PET-OMAD-S (machine-learned potential) run on ruthenium aluminum silicide Ru2AlSi (P4/mmm), (110) surface plane, 4.1 Å slab finished: surface energy per unit area = 2.32 J/m^2
r2SCAN+rVV10 run on TaPt3Ni (C2/c), (110) surface, 8.5 Å film finished: surface energy per unit area = 2.77 J/m^2
PBEsol run on ordered In0.5Ga1.5NSb (R3m), (11-20) surface plane, 9.5 Å slab finished: surface energy per unit area = 0.05 J/m^2
r2SCAN run on Mg5NiZn4 intermetallic (P4/mmm), (110) surface plane, 4.5 Å slab (remark: doubtful: the cells may differ in a second way, such as a distortion that only some of them made, so their differences needn't come from the stated change) finished: surface energy per unit area = 0.86 J/m^2
PBEsol run on ZrPd2Si2 (Cmc21), (010) surface, 22.4 Å film finished: surface energy per unit area = 2.07 J/m^2
HSE06 run on ordered In0.5Al0.5P0.5Sb0.5 (R3m), (11-20) surface plane, 4.2 Å slab (remark: doubtful: it includes the strain energy of another functional's geometry) finished: surface energy per unit area = 0.32 J/m^2
r2SCAN+SOC run on Pd5Zn4Al intermetallic (P4/mmm), (110) surface plane, 6.6 Å slab (remark: doubtful: it includes the strain energy of another functional's geometry) finished: surface energy per unit area = 1.32 J/m^2
r2SCAN run on Sc5GeSe5 (C2/m), (100) surface plane, 5.7 Å slab finished: surface energy per unit area = 1.38 J/m^2
PET-OMat-S (machine-learned potential) run on Ta2VRu5 intermetallic (Pbam), (100) surface plane, 13.3 Å slab finished: surface energy per unit area = 2.83 J/m^2
PBEsol run on zirconium lead oxide ZrPbO4 (I41/a), (110) surface plane, 7.4 Å slab finished: surface energy per unit area = 1.04 J/m^2
r2SCAN run on platinum indium antimonide Pt3In2Sb (Cmcm), (010) surface plane, 3.5 Å slab finished: surface energy per unit area = 0.82 J/m^2
HSE06 run on MgSc3In2 intermetallic (P4/mmm), (110) surface plane, 5.0 Å slab (remark: doubtful: it includes the strain energy of another functional's geometry) finished: surface energy per unit area = 1.09 J/m^2
PET-OMat-S (machine-learned potential) run on HfTiGe (P-62m), (10-10) surface, 18.2 Å film finished: surface energy per unit area = 2.03 J/m^2
r2SCAN run on Cu2SiTe3 (Fdd2), (010) surface plane, 18.7 Å slab (remark: doubtful: it includes the strain energy of another functional's geometry) finished: surface energy per unit area = 0.40 J/m^2
HSE06 run on yttrium indium vanadium oxide YInV2O8 (I-4m2), (100) surface plane, 10.5 Å slab finished: surface energy per unit area = 0.49 J/m^2
MS0 run on ordered Hg0.4Zn0.6S0.4Te0.6 (Imm2), (010) surface plane, 6.4 Å slab (remark: doubtful: it includes the strain energy of another functional's geometry) finished: surface energy per unit area = 0.26 J/m^2
HSE06 run on Ag2Zn3Ga2 intermetallic (C2/m), (100) surface plane, 13.0 Å slab (remark: doubtful: it includes the strain energy of another functional's geometry) finished: surface energy per unit area = 0.88 J/m^2
EAM (force field) run on Ag2Cu5 intermetallic (R-3m), (11-20) surface plane, 6.7 Å slab finished: surface energy per unit area = 1.14 J/m^2
LDA run on Pb4CdS3Se2 (R3m), (11-20) surface plane, 4.2 Å slab (remark: doubtful: it includes the strain energy of another functional's geometry) finished: surface energy per unit area = 0.32 J/m^2
r2SCAN run on radium lanthanum osmium oxide Ra2LaOsO6 (Fm-3m), (110) surface plane, 12.2 Å slab (remark: not the ground state) finished: surface energy per unit area = 1.26 J/m^2
r2SCAN+rVV10+SOC run on uranium tungsten carbide UWC2 (Pnma), (100) surface plane, 11.2 Å slab (remark: doubtful: it includes the strain energy of another functional's geometry) finished: surface energy per unit area = 3.94 J/m^2
AM05 run on manganese niobium oxide MnNbO4 (I-4m2), (100) surface plane, 3.9 Å slab (remark: doubtful: it includes the strain energy of another functional's geometry) finished: surface energy per unit area = 0.46 J/m^2
HSE06 run on Co3Pd intermetallic (I4/mmm), (100) surface plane, 3.6 Å slab (remark: doubtful: it includes the strain energy of another functional's geometry) finished: surface energy per unit area = 1.56 J/m^2
r2SCAN run on perovskite strontium hafnium sulfide, (100) surface plane, 10.6 Å slab finished: surface energy per unit area = 0.67 J/m^2
vdW-DF-cx run on ScZr4Cu intermetallic (P4/mmm), (110) surface plane, 4.5 Å slab (remark: doubtful: it includes the strain energy of another functional's geometry) finished: surface energy per unit area = 1.76 J/m^2
PET-OMAD-S (machine-learned potential) run on scandium hafnium germanide Sc2HfGe2 (P4/mbm), (100) surface plane, 14.2 Å slab finished: surface energy per unit area = 1.83 J/m^2
PBEsol run on manganese gallium germanide Mn2Ga2Ge (P-3m1), (10-10) surface plane, 10.6 Å slab finished: surface energy per unit area = 1.74 J/m^2
PET-OMat-S (machine-learned potential) run on Fe3Pt2Pd intermetallic (P2/m), (001) surface plane, 13.0 Å slab finished: surface energy per unit area = 1.73 J/m^2
PET-OMat-S (machine-learned potential) run on YCo2AlC (Cmcm), (100) surface, 7.6 Å film finished: surface energy per unit area = 1.83 J/m^2
HSE06 run on TiNb2Ru3 intermetallic (P-3m1), (10-10) surface plane, 7.6 Å slab (remark: doubtful: it includes the strain energy of another functional's geometry) finished: surface energy per unit area = 2.49 J/m^2
PET-OMat-S (machine-learned potential) run on La2Pt3NiIn2 intermetallic (P3m1), (11-20) surface plane, 11.4 Å slab finished: surface energy per unit area = 0.92 J/m^2
r2SCAN+rVV10 run on manganese cobalt germanide MnCoGe (Pnma), (010) surface plane, 7.4 Å slab finished: surface energy per unit area = 2.08 J/m^2